Relaxed structures from a DFT study of the reaction Hf(NMe2)4 → Hf(NMe2)3* + NMe2* (dissociative adsorption) on bare rutile SnO2(110)

They can include metastable forms and reference structures, such as a clean host or a free molecule. Learned potentials proposed many of the starting structures, and made any amorphous part.

A slab (C8H24HfN4O96Sn48), relaxed in r2SCAN+rVV10 with the first 72 atoms held:
181
Lattice="11.7086 0 0 4.0184 10.9974 0 0 0 30" pbc="T T F"
O 7.163 0.916 6
O 9.784 2.749 6
O 12.405 4.582 6
O 3.318 6.415 6
O 5.939 8.248 6
O 8.56 10.081 6
Sn 5.852 0 7.164
Sn 8.473 1.833 7.164
Sn 11.095 3.666 7.164
Sn 13.716 5.498 7.164
Sn 4.628 7.331 7.164
Sn 7.25 9.164 7.164
O 9.682 0.104 7.285
O 4.644 1.728 7.286
O 12.303 1.937 7.285
O 7.265 3.561 7.286
O 3.216 3.77 7.285
O 9.886 5.394 7.286
O 5.837 5.603 7.285
O 12.507 7.226 7.286
O 8.458 7.436 7.285
O 3.42 9.059 7.286
O 11.079 9.269 7.285
O 6.041 10.892 7.286
Sn 11.706 0 7.57
Sn 2.619 1.833 7.57
Sn 5.24 3.666 7.57
Sn 7.861 5.498 7.57
Sn 10.482 7.331 7.57
Sn 13.104 9.164 7.57
O 7.163 0.916 8.616
O 9.784 2.749 8.616
O 12.405 4.582 8.616
O 3.318 6.415 8.616
O 5.939 8.248 8.616
O 8.56 10.08 8.616
O 11.706 0 9.556
O 2.619 1.833 9.556
O 5.24 3.666 9.556
O 7.861 5.499 9.556
O 10.482 7.332 9.556
O 13.103 9.165 9.556
Sn 7.163 0.916 10.634
Sn 9.784 2.749 10.634
Sn 12.405 4.582 10.634
Sn 3.317 6.415 10.634
Sn 5.939 8.248 10.634
Sn 8.56 10.081 10.634
O 9.226 0.756 10.745
O 5.099 1.077 10.744
O 11.847 2.589 10.745
O 7.72 2.91 10.744
O 2.76 4.421 10.745
O 10.341 4.743 10.744
O 5.381 6.254 10.745
O 12.962 6.576 10.744
O 8.002 8.087 10.745
O 3.875 8.409 10.744
O 10.623 9.92 10.745
O 6.496 10.242 10.744
Sn 1.308 0.916 10.898
Sn 3.929 2.749 10.898
Sn 6.551 4.582 10.898
Sn 9.172 6.415 10.898
Sn 11.793 8.248 10.898
Sn 14.414 10.081 10.898
O 11.706 0 12.166
O 2.619 1.833 12.166
O 5.24 3.666 12.166
O 7.861 5.498 12.166
O 10.482 7.331 12.166
O 13.104 9.164 12.166
O 7.153 0.908 12.719
O 9.803 2.784 12.723
O 5.903 8.245 12.727
O 8.567 10.084 12.724
O 12.414 4.633 12.779
O 3.268 6.425 12.778
Sn 5.844 0.005 14.01
Sn 8.477 1.848 13.952
Sn 11.12 3.695 14.047
Sn 4.592 7.318 14.046
Sn 7.235 9.167 13.967
O 9.643 0.17 14.096
O 12.272 2.004 14.131
Sn 13.715 5.503 14.149
O 5.784 5.655 14.131
O 8.409 7.494 14.099
Sn 11.705 0.024 14.236
O 4.681 1.674 14.16
O 7.301 3.512 14.151
O 3.18 3.822 14.169
O 9.906 5.346 14.178
Sn 7.838 5.508 14.234
Sn 10.458 7.33 14.19
O 3.458 9.025 14.173
Sn 13.114 9.187 14.19
O 11.04 9.325 14.172
O 6.074 10.842 14.155
Sn 2.616 1.841 14.251
Sn 5.234 3.672 14.25
O 12.525 7.201 14.26
O 7.181 0.923 15.327
O 9.79 2.696 15.309
O 5.983 8.222 15.315
O 8.552 10.066 15.35
O 12.4 4.566 15.471
O 3.334 6.422 15.473
O 10.339 7.384 16.211
O 13.108 9.311 16.212
O 11.673 0.093 16.259
O 2.611 1.824 16.274
O 5.251 3.671 16.275
O 7.778 5.558 16.258
Sn 7.145 0.961 17.31
Sn 9.787 2.718 17.281
Sn 5.965 8.235 17.285
Sn 11.751 8.305 17.322
Sn 8.539 10.103 17.347
O 10.286 4.688 17.373
O 3.943 8.45 17.382
O 12.935 6.607 17.538
O 5.138 1.031 17.601
O 7.779 2.88 17.585
Sn 12.356 4.604 17.572
Sn 9.144 6.377 17.635
Sn 3.304 6.487 17.581
O 10.61 9.978 17.567
Sn 14.447 10.096 17.642
O 6.508 10.172 17.601
O 9.161 0.774 17.682
Sn 1.297 0.925 17.719
O 11.76 2.614 17.679
Sn 3.91 2.775 17.678
O 2.716 4.505 17.662
Sn 6.541 4.597 17.721
O 5.378 6.349 17.7
O 8.003 8.139 17.674
O 10.706 7.205 18.78
O 13.122 8.891 18.783
O 2.649 1.794 18.879
O 5.281 3.598 18.88
O 7.896 5.501 18.899
O 15.7 10.973 18.899
N 12.082 4.922 19.756
N 3.106 6.854 19.787
H 9.466 9.672 19.803
H 10.453 3.548 19.901
H 3.764 4.813 19.947
H 9.946 5.244 19.936
H 4.843 8.105 19.904
Hf 12.452 7.259 20.007
H 3.325 8.998 19.985
H 2.234 3.916 20.064
C 10.73 4.559 20.237
H 11.692 10.928 20.187
C 3.805 8.069 20.263
H 12.541 2.978 20.484
C 12.962 3.988 20.503
C 3.833 5.752 20.477
H 4.901 5.984 20.518
H 9.3 8.119 20.639
N 11.214 8.959 20.741
C 9.805 9.08 20.711
C 11.851 10.205 21.023
H 12.931 10.096 21.139
H 10.747 4.507 21.328
H 3.88 8.043 21.353
H 13.047 4.317 21.544
H 3.468 5.618 21.497
H 9.41 9.65 21.564
H 10.515 6.654 21.904
H 11.443 10.689 21.922
N 12.611 6.944 22.053
C 11.307 6.726 22.654
H 2.883 7.242 22.697
C 13.601 7.046 23.094
H 11.291 5.796 23.24
H 11.034 7.555 23.323
H 13.656 6.119 23.686
H 13.35 7.855 23.797

A slab (C8H24HfN4O96Sn48), relaxed in r2SCAN+rVV10 with the first 72 atoms held:
181
Lattice="11.7086 0 0 4.0184 10.9974 0 0 0 30" pbc="T T F"
O 7.163 0.916 6
O 9.784 2.749 6
O 12.405 4.582 6
O 3.318 6.415 6
O 5.939 8.248 6
O 8.56 10.081 6
Sn 5.852 0 7.164
Sn 8.473 1.833 7.164
Sn 11.095 3.666 7.164
Sn 13.716 5.498 7.164
Sn 4.628 7.331 7.164
Sn 7.25 9.164 7.164
O 9.682 0.104 7.285
O 4.644 1.728 7.286
O 12.303 1.937 7.285
O 7.265 3.561 7.286
O 3.216 3.77 7.285
O 9.886 5.394 7.286
O 5.837 5.603 7.285
O 12.507 7.226 7.286
O 8.458 7.436 7.285
O 3.42 9.059 7.286
O 11.079 9.269 7.285
O 6.041 10.892 7.286
Sn 11.706 0 7.57
Sn 2.619 1.833 7.57
Sn 5.24 3.666 7.57
Sn 7.861 5.498 7.57
Sn 10.482 7.331 7.57
Sn 13.104 9.164 7.57
O 7.163 0.916 8.616
O 9.784 2.749 8.616
O 12.405 4.582 8.616
O 3.318 6.415 8.616
O 5.939 8.248 8.616
O 8.56 10.08 8.616
O 11.706 0 9.556
O 2.619 1.833 9.556
O 5.24 3.666 9.556
O 7.861 5.499 9.556
O 10.482 7.332 9.556
O 13.103 9.165 9.556
Sn 7.163 0.916 10.634
Sn 9.784 2.749 10.634
Sn 12.405 4.582 10.634
Sn 3.317 6.415 10.634
Sn 5.939 8.248 10.634
Sn 8.56 10.081 10.634
O 9.226 0.756 10.745
O 5.099 1.077 10.744
O 11.847 2.589 10.745
O 7.72 2.91 10.744
O 2.76 4.421 10.745
O 10.341 4.743 10.744
O 5.381 6.254 10.745
O 12.962 6.576 10.744
O 8.002 8.087 10.745
O 3.875 8.409 10.744
O 10.623 9.92 10.745
O 6.496 10.242 10.744
Sn 1.308 0.916 10.898
Sn 3.929 2.749 10.898
Sn 6.551 4.582 10.898
Sn 9.172 6.415 10.898
Sn 11.793 8.248 10.898
Sn 14.414 10.081 10.898
O 11.706 0 12.166
O 2.619 1.833 12.166
O 5.24 3.666 12.166
O 7.861 5.498 12.166
O 10.482 7.331 12.166
O 13.104 9.164 12.166
O 7.16 0.912 12.719
O 9.803 2.786 12.729
O 5.899 8.24 12.731
O 8.564 10.081 12.72
O 12.411 4.632 12.782
O 3.27 6.426 12.783
Sn 5.846 0.007 13.987
Sn 8.48 1.85 13.954
Sn 11.119 3.694 14.048
Sn 7.231 9.163 13.956
O 9.643 0.17 14.11
O 12.271 2.005 14.143
Sn 13.715 5.502 14.139
O 5.783 5.656 14.145
Sn 4.592 7.319 14.051
O 8.411 7.495 14.116
Sn 11.705 0.024 14.235
O 4.682 1.673 14.166
Sn 2.616 1.84 14.247
O 7.302 3.512 14.165
Sn 5.234 3.671 14.248
O 3.18 3.823 14.178
O 9.908 5.348 14.197
Sn 7.839 5.508 14.238
Sn 10.46 7.331 14.196
O 3.455 9.023 14.191
Sn 13.112 9.186 14.192
O 11.038 9.325 14.182
O 6.075 10.84 14.164
O 12.525 7.2 14.275
O 7.179 0.911 15.326
O 9.787 2.698 15.321
O 5.987 8.223 15.325
O 8.56 10.062 15.328
O 12.401 4.573 15.475
O 3.326 6.421 15.481
O 10.35 7.391 16.242
O 13.094 9.315 16.228
O 11.672 0.088 16.266
O 2.612 1.823 16.275
O 5.252 3.67 16.278
O 7.781 5.569 16.271
Sn 7.138 0.962 17.301
Sn 9.781 2.721 17.291
Sn 5.97 8.235 17.295
Sn 8.527 10.116 17.303
O 10.291 4.698 17.395
Sn 11.744 8.328 17.353
O 3.939 8.442 17.405
O 5.129 1.031 17.604
O 7.772 2.879 17.598
Sn 12.361 4.585 17.557
Sn 3.316 6.474 17.569
O 12.931 6.607 17.617
Sn 14.449 10.099 17.649
O 6.51 10.177 17.601
O 9.148 0.769 17.71
Sn 1.298 0.924 17.719
O 11.759 2.607 17.674
Sn 3.91 2.775 17.675
O 2.715 4.502 17.667
Sn 6.543 4.596 17.725
O 5.383 6.346 17.709
Sn 9.145 6.384 17.653
O 8.021 8.162 17.719
O 10.58 9.983 17.656
O 13.121 8.898 18.816
O 2.655 1.788 18.881
O 5.274 3.603 18.885
O 7.898 5.504 18.915
O 10.723 7.237 18.857
O 15.704 10.969 18.91
N 12.089 4.865 19.758
N 3.127 6.826 19.808
H 10.451 3.504 19.855
H 9.955 5.201 19.944
H 4.894 8.023 19.9
H 3.726 4.772 19.993
Hf 12.512 7.173 19.961
H 3.407 8.968 19.962
H 2.231 3.835 20.055
C 10.734 4.501 20.224
C 3.857 8.031 20.263
H 12.53 2.915 20.474
C 12.961 3.92 20.498
C 3.833 5.716 20.505
H 4.908 5.918 20.521
H 9.527 8.309 20.71
H 9.818 10.062 20.787
N 11.519 8.874 20.957
H 12.118 10.871 21.077
C 10.121 9.083 21.193
H 10.747 4.406 21.312
H 3.94 8.025 21.354
H 13.404 9.699 21.37
H 13.052 4.242 21.541
H 3.483 5.615 21.536
C 12.345 9.899 21.535
H 10.443 6.421 22.01
N 12.521 6.81 22.07
H 9.891 9.112 22.269
H 2.769 7.351 22.618
H 12.164 9.996 22.616
C 11.262 6.518 22.724
C 13.515 7.124 23.065
H 11.323 5.583 23.299
H 10.989 7.316 23.432
H 13.21 7.986 23.68
H 13.655 6.278 23.756

A slab (C8H24HfN4O96Sn48), relaxed in r2SCAN+rVV10 with the first 72 atoms held:
181
Lattice="11.7086 0 0 4.0184 10.9974 0 0 0 30" pbc="T T F"
O 7.163 0.916 6
O 9.784 2.749 6
O 12.405 4.582 6
O 3.318 6.415 6
O 5.939 8.248 6
O 8.56 10.081 6
Sn 5.852 0 7.164
Sn 8.473 1.833 7.164
Sn 11.095 3.666 7.164
Sn 13.716 5.498 7.164
Sn 4.628 7.331 7.164
Sn 7.25 9.164 7.164
O 9.682 0.104 7.285
O 4.644 1.728 7.286
O 12.303 1.937 7.285
O 7.265 3.561 7.286
O 3.216 3.77 7.285
O 9.886 5.394 7.286
O 5.837 5.603 7.285
O 12.507 7.226 7.286
O 8.458 7.436 7.285
O 3.42 9.059 7.286
O 11.079 9.269 7.285
O 6.041 10.892 7.286
Sn 11.706 0 7.57
Sn 2.619 1.833 7.57
Sn 5.24 3.666 7.57
Sn 7.861 5.498 7.57
Sn 10.482 7.331 7.57
Sn 13.104 9.164 7.57
O 7.163 0.916 8.616
O 9.784 2.749 8.616
O 12.405 4.582 8.616
O 3.318 6.415 8.616
O 5.939 8.248 8.616
O 8.56 10.08 8.616
O 11.706 0 9.556
O 2.619 1.833 9.556
O 5.24 3.666 9.556
O 7.861 5.499 9.556
O 10.482 7.332 9.556
O 13.103 9.165 9.556
Sn 7.163 0.916 10.634
Sn 9.784 2.749 10.634
Sn 12.405 4.582 10.634
Sn 3.317 6.415 10.634
Sn 5.939 8.248 10.634
Sn 8.56 10.081 10.634
O 9.226 0.756 10.745
O 5.099 1.077 10.744
O 11.847 2.589 10.745
O 7.72 2.91 10.744
O 2.76 4.421 10.745
O 10.341 4.743 10.744
O 5.381 6.254 10.745
O 12.962 6.576 10.744
O 8.002 8.087 10.745
O 3.875 8.409 10.744
O 10.623 9.92 10.745
O 6.496 10.242 10.744
Sn 1.308 0.916 10.898
Sn 3.929 2.749 10.898
Sn 6.551 4.582 10.898
Sn 9.172 6.415 10.898
Sn 11.793 8.248 10.898
Sn 14.414 10.081 10.898
O 11.706 0 12.166
O 2.619 1.833 12.166
O 5.24 3.666 12.166
O 7.861 5.498 12.166
O 10.482 7.331 12.166
O 13.104 9.164 12.166
O 7.152 0.911 12.712
O 9.807 2.788 12.725
O 3.291 6.401 12.734
O 5.956 8.243 12.728
O 8.558 10.063 12.735
O 12.393 4.595 12.758
Sn 8.48 1.834 13.941
Sn 5.845 0.001 13.998
Sn 4.62 7.33 13.971
Sn 7.246 9.164 14.029
O 9.646 0.161 14.121
O 4.685 1.675 14.144
O 7.297 3.501 14.134
Sn 11.12 3.685 14.075
Sn 13.696 5.483 14.065
O 5.79 5.653 14.123
O 3.459 9.006 14.136
O 11.046 9.333 14.134
O 12.271 1.99 14.168
O 3.179 3.818 14.166
O 9.909 5.354 14.207
Sn 7.84 5.488 14.202
O 12.549 7.185 14.156
Sn 10.496 7.343 14.199
O 8.422 7.483 14.192
Sn 13.112 9.174 14.236
O 6.079 10.836 14.153
Sn 11.707 0.001 14.25
Sn 2.62 1.831 14.26
Sn 5.234 3.664 14.257
O 7.174 0.926 15.319
O 9.758 2.709 15.299
O 3.345 6.413 15.333
O 5.915 8.239 15.348
O 8.566 10.1 15.363
O 12.414 4.592 15.46
O 7.748 5.478 16.231
O 10.528 7.41 16.218
O 2.66 1.803 16.284
O 5.253 3.668 16.292
O 13.12 9.215 16.26
O 4.017 10.972 16.275
Sn 7.17 0.918 17.298
Sn 9.787 2.721 17.266
O 10.274 4.688 17.342
Sn 3.326 6.391 17.308
Sn 5.929 8.245 17.347
Sn 9.158 6.422 17.358
O 7.988 8.111 17.449
Sn 8.56 10.099 17.367
O 11.777 2.611 17.522
O 13.014 6.587 17.531
O 9.179 0.8 17.625
O 5.171 1.048 17.64
O 7.771 2.867 17.626
Sn 12.339 4.618 17.61
O 5.369 6.282 17.647
O 3.894 8.325 17.627
Sn 11.841 8.277 17.64
O 10.612 9.964 17.607
O 6.533 10.179 17.63
Sn 1.309 0.925 17.697
Sn 3.935 2.775 17.728
O 2.735 4.497 17.656
Sn 6.57 4.574 17.736
Sn 14.432 10.078 17.733
O 10.455 7.221 18.783
O 0.012 0.001 18.901
O 2.605 1.865 18.895
O 5.278 3.678 18.931
O 8.104 5.517 18.863
O 13.088 9.16 18.902
H 8.533 9.55 19.535
H 6.406 7.969 19.556
N 11.849 4.766 19.757
H 10.678 2.986 19.963
H 12.434 2.72 20.098
H 13.296 6.288 20.072
C 11.62 3.416 20.321
H 2.196 4.634 20.349
Hf 9.674 6.169 20.429
C 13.04 5.3 20.457
H 7.061 4.231 20.588
C 6.803 7.633 20.576
N 8.205 7.782 20.649
C 8.612 9.127 20.607
H 6.484 6.598 20.681
H 12.192 8.047 20.747
H 9.659 9.262 20.87
H 7.941 2.804 21.146
H 7.97 9.811 21.176
H 6.259 8.283 21.273
H 11.536 3.497 21.407
C 7.68 3.845 21.394
H 12.823 5.401 21.525
N 8.863 4.654 21.613
C 11.83 8.014 21.774
N 10.679 7.149 21.933
H 11.585 9.047 22.069
H 7.065 3.805 22.304
H 12.666 7.698 22.415
H 9.761 3.104 22.738
C 9.536 4.178 22.808
H 10.471 4.712 22.983
C 10.081 7.345 23.239
H 9.174 6.751 23.351
H 9.812 8.402 23.385
H 8.9 4.311 23.697
H 10.777 7.075 24.046

A slab (C8H24HfN4O96Sn48), relaxed in r2SCAN+rVV10 with the first 72 atoms held:
181
Lattice="11.7086 0 0 4.0184 10.9974 0 0 0 30" pbc="T T F"
O 7.163 0.916 6
O 9.784 2.749 6
O 12.405 4.582 6
O 3.318 6.415 6
O 5.939 8.248 6
O 8.56 10.081 6
Sn 5.852 0 7.164
Sn 8.473 1.833 7.164
Sn 11.095 3.666 7.164
Sn 13.716 5.498 7.164
Sn 4.628 7.331 7.164
Sn 7.25 9.164 7.164
O 9.682 0.104 7.285
O 4.644 1.728 7.286
O 12.303 1.937 7.285
O 7.265 3.561 7.286
O 3.216 3.77 7.285
O 9.886 5.394 7.286
O 5.837 5.603 7.285
O 12.507 7.226 7.286
O 8.458 7.436 7.285
O 3.42 9.059 7.286
O 11.079 9.269 7.285
O 6.041 10.892 7.286
Sn 11.706 0 7.57
Sn 2.619 1.833 7.57
Sn 5.24 3.666 7.57
Sn 7.861 5.498 7.57
Sn 10.482 7.331 7.57
Sn 13.104 9.164 7.57
O 7.163 0.916 8.616
O 9.784 2.749 8.616
O 12.405 4.582 8.616
O 3.318 6.415 8.616
O 5.939 8.248 8.616
O 8.56 10.08 8.616
O 11.706 0 9.556
O 2.619 1.833 9.556
O 5.24 3.666 9.556
O 7.861 5.499 9.556
O 10.482 7.332 9.556
O 13.103 9.165 9.556
Sn 7.163 0.916 10.634
Sn 9.784 2.749 10.634
Sn 12.405 4.582 10.634
Sn 3.317 6.415 10.634
Sn 5.939 8.248 10.634
Sn 8.56 10.081 10.634
O 9.226 0.756 10.745
O 5.099 1.077 10.744
O 11.847 2.589 10.745
O 7.72 2.91 10.744
O 2.76 4.421 10.745
O 10.341 4.743 10.744
O 5.381 6.254 10.745
O 12.962 6.576 10.744
O 8.002 8.087 10.745
O 3.875 8.409 10.744
O 10.623 9.92 10.745
O 6.496 10.242 10.744
Sn 1.308 0.916 10.898
Sn 3.929 2.749 10.898
Sn 6.551 4.582 10.898
Sn 9.172 6.415 10.898
Sn 11.793 8.248 10.898
Sn 14.414 10.081 10.898
O 11.706 0 12.166
O 2.619 1.833 12.166
O 5.24 3.666 12.166
O 7.861 5.498 12.166
O 10.482 7.331 12.166
O 13.104 9.164 12.166
O 7.161 0.898 12.735
O 9.774 2.744 12.712
O 12.428 4.621 12.726
O 5.913 8.234 12.734
O 8.577 10.076 12.728
O 3.306 6.428 12.758
Sn 11.101 3.667 13.941
Sn 5.849 -0.001 14.029
Sn 8.466 1.834 13.997
Sn 7.241 9.163 13.972
O 9.648 0.169 14.134
O 12.267 1.994 14.121
O 7.306 3.508 14.144
O 9.918 5.334 14.134
Sn 2.033 5.518 14.075
Sn 4.608 7.316 14.065
O 8.411 7.486 14.123
O 6.08 10.839 14.136
Sn 0.006 0.01 14.236
O 4.682 1.671 14.153
O 3.183 3.823 14.168
O 5.8 5.651 14.166
O 12.53 7.187 14.207
Sn 10.461 7.321 14.202
O 3.462 9.018 14.156
Sn 13.117 9.176 14.199
O 11.043 9.316 14.192
Sn 2.62 1.833 14.25
Sn 5.242 3.664 14.26
Sn 7.855 5.497 14.257
O 9.795 2.758 15.319
O 12.379 4.541 15.299
O 5.967 8.246 15.334
O 8.536 10.072 15.348
O 7.169 0.935 15.363
O 3.327 6.425 15.46
O 10.369 7.31 16.23
O 13.148 9.243 16.217
O 11.722 0.051 16.26
O 2.62 1.808 16.275
O 5.281 3.635 16.284
O 7.874 5.501 16.292
Sn 9.791 2.75 17.299
Sn 12.408 4.554 17.266
O 12.895 6.521 17.341
Sn 5.948 8.224 17.308
Sn 8.55 10.078 17.348
Sn 7.162 0.935 17.366
Sn 11.779 8.255 17.357
O 2.69 4.444 17.523
O 3.927 8.42 17.531
O 10.609 9.943 17.45
O 9.213 0.798 17.609
O 5.136 1.014 17.633
O 11.8 2.632 17.625
O 7.792 2.88 17.641
O 10.392 4.699 17.626
Sn 3.251 6.451 17.61
O 7.99 8.115 17.646
Sn 14.462 10.109 17.64
O 6.516 10.158 17.628
Sn 1.326 0.913 17.733
Sn 3.93 2.757 17.697
Sn 6.556 4.608 17.728
O 5.356 6.33 17.656
Sn 9.191 6.407 17.735
O 13.077 9.052 18.783
O 2.633 1.834 18.901
O 5.226 3.697 18.895
O 7.899 5.511 18.931
O 10.725 7.349 18.863
O 15.709 10.992 18.902
H 7.127 0.385 19.541
H 9.028 9.799 19.556
N 2.76 6.6 19.757
H 13.305 4.815 19.965
H 3.354 4.556 20.098
H 4.201 8.128 20.071
C 2.538 5.248 20.322
H 4.818 6.476 20.347
Hf 12.296 7.997 20.427
C 3.95 7.139 20.456
H 9.686 6.054 20.583
C 9.425 9.463 20.576
N 10.827 9.61 20.649
C 11.233 10.957 20.608
H 9.105 8.427 20.68
H 14.807 9.886 20.75
H 8.263 0.094 20.866
H 6.576 0.639 21.185
H 10.562 4.63 21.154
H 8.882 10.112 21.274
H 2.454 5.329 21.408
C 10.302 5.673 21.393
H 3.733 7.239 21.524
N 11.486 6.482 21.61
C 14.445 9.85 21.777
N 13.297 8.981 21.934
H 14.197 10.881 22.075
H 9.683 5.64 22.302
H 3.574 9.534 22.416
H 12.386 4.931 22.733
C 12.16 6.005 22.804
H 13.095 6.54 22.978
C 12.695 9.174 23.238
H 11.788 8.58 23.347
H 12.424 10.231 23.384
H 11.526 6.137 23.693
H 13.389 8.905 24.047

A slab (C8H24HfN4O96Sn48), relaxed in r2SCAN+rVV10 with the first 72 atoms held:
181
Lattice="11.7086 0 0 4.0184 10.9974 0 0 0 30" pbc="T T F"
O 7.163 0.916 6
O 9.784 2.749 6
O 12.405 4.582 6
O 3.318 6.415 6
O 5.939 8.248 6
O 8.56 10.081 6
Sn 5.852 0 7.164
Sn 8.474 1.832 7.164
Sn 11.095 3.666 7.164
Sn 13.716 5.498 7.164
Sn 4.628 7.331 7.164
Sn 7.25 9.164 7.164
O 9.682 0.104 7.285
O 4.644 1.728 7.286
O 12.303 1.937 7.285
O 7.265 3.561 7.286
O 3.216 3.77 7.285
O 9.886 5.394 7.286
O 5.837 5.603 7.285
O 12.507 7.226 7.286
O 8.458 7.436 7.285
O 3.42 9.059 7.286
O 11.079 9.269 7.285
O 6.041 10.892 7.286
Sn 11.706 0 7.57
Sn 2.619 1.833 7.57
Sn 5.24 3.666 7.57
Sn 7.861 5.498 7.57
Sn 10.482 7.331 7.57
Sn 13.104 9.164 7.57
O 7.163 0.916 8.616
O 9.784 2.749 8.616
O 12.405 4.582 8.616
O 3.318 6.415 8.616
O 5.939 8.248 8.616
O 8.56 10.08 8.616
O 11.706 0 9.556
O 2.619 1.833 9.556
O 5.24 3.666 9.556
O 7.861 5.499 9.556
O 10.482 7.332 9.556
O 13.103 9.165 9.556
Sn 7.163 0.916 10.634
Sn 9.784 2.749 10.634
Sn 12.405 4.582 10.634
Sn 3.318 6.415 10.634
Sn 5.939 8.248 10.634
Sn 8.56 10.081 10.634
O 9.226 0.756 10.745
O 5.099 1.077 10.744
O 11.848 2.589 10.745
O 7.72 2.91 10.744
O 2.76 4.422 10.745
O 10.341 4.743 10.744
O 5.381 6.254 10.745
O 12.962 6.576 10.744
O 8.002 8.087 10.745
O 3.875 8.409 10.744
O 10.624 9.92 10.745
O 6.496 10.242 10.744
Sn 1.308 0.916 10.898
Sn 3.93 2.749 10.898
Sn 6.551 4.582 10.898
Sn 9.172 6.415 10.898
Sn 11.793 8.248 10.898
Sn 14.414 10.081 10.898
O 11.706 0 12.166
O 2.619 1.833 12.166
O 5.24 3.666 12.166
O 7.861 5.498 12.166
O 10.482 7.331 12.166
O 13.104 9.164 12.166
O 7.182 0.951 12.723
O 3.282 6.412 12.727
O 5.946 8.251 12.724
O 8.551 10.072 12.719
O 9.793 2.8 12.778
O 12.355 4.591 12.777
Sn 5.856 0.015 13.951
Sn 8.499 1.862 14.046
Sn 13.68 5.485 14.046
Sn 4.614 7.334 13.966
Sn 7.242 9.17 14.009
O 9.651 0.171 14.131
O 4.681 1.679 14.15
Sn 11.094 3.67 14.148
O 3.163 3.822 14.131
O 5.788 5.661 14.099
O 11.041 9.335 14.095
Sn 2.613 1.838 14.249
O 12.268 1.989 14.169
O 7.285 3.513 14.177
Sn 5.217 3.675 14.234
Sn 7.837 5.497 14.189
O 12.545 7.191 14.173
Sn 10.493 7.354 14.19
O 8.418 7.492 14.171
O 3.454 9.009 14.155
Sn 13.102 9.188 14.235
O 6.078 10.838 14.16
Sn 11.703 0.008 14.25
O 9.904 5.368 14.259
O 7.168 0.863 15.309
O 3.362 6.39 15.314
O 5.931 8.234 15.35
O 8.578 10.087 15.327
O 9.778 2.733 15.469
O 12.421 4.589 15.472
O 7.718 5.551 16.211
O 10.486 7.478 16.211
O 2.632 1.835 16.273
O 5.157 3.724 16.257
O 13.072 9.256 16.259
O 15.718 10.987 16.273
Sn 7.166 0.886 17.28
Sn 3.345 6.402 17.284
Sn 9.13 6.471 17.322
Sn 5.919 8.27 17.347
Sn 8.544 10.123 17.31
O 7.665 2.855 17.372
O 13.031 6.616 17.38
O 10.314 4.774 17.536
O 5.158 1.045 17.588
Sn 9.736 2.771 17.571
Sn 6.523 4.544 17.634
Sn 12.392 4.654 17.58
O 7.988 8.144 17.571
O 3.887 8.339 17.601
Sn 11.827 8.262 17.642
O 6.536 10.195 17.603
O 9.139 0.781 17.677
Sn 1.288 0.943 17.677
O 11.803 2.672 17.658
Sn 3.92 2.764 17.719
O 2.758 4.517 17.696
O 5.383 6.306 17.676
O 10.559 9.938 17.683
Sn 14.403 10.089 17.719
O 8.086 5.37 18.779
O 10.502 7.056 18.781
O 2.657 1.769 18.878
O 5.276 3.668 18.898
O 13.08 9.139 18.898
O 4.047 10.958 18.878
N 9.463 3.087 19.755
N 12.194 5.02 19.787
H 6.844 7.85 19.817
H 7.836 1.712 19.901
H 1.143 2.98 19.948
H 7.327 3.408 19.934
H 13.93 6.273 19.902
Hf 9.833 5.424 20.007
H 12.412 7.165 19.985
H 11.324 2.083 20.062
C 8.111 2.723 20.236
H 9.081 9.088 20.173
C 12.893 6.237 20.262
H 9.924 1.143 20.481
C 10.343 2.153 20.502
C 12.921 3.919 20.477
H 2.281 4.151 20.517
H 6.685 6.282 20.624
N 8.597 7.124 20.737
C 7.187 7.243 20.713
C 9.235 8.37 21.016
H 10.314 8.259 21.133
H 8.128 2.672 21.327
H 12.969 6.21 21.352
H 10.428 2.482 21.542
H 12.557 3.787 21.497
H 6.794 7.795 21.578
H 7.895 4.816 21.906
H 8.826 8.86 21.91
N 9.991 5.106 22.053
C 8.687 4.891 22.655
H 11.97 5.411 22.697
C 10.982 5.203 23.094
H 8.67 3.962 23.244
H 8.415 5.721 23.323
H 11.044 4.271 23.677
H 10.727 6.004 23.805
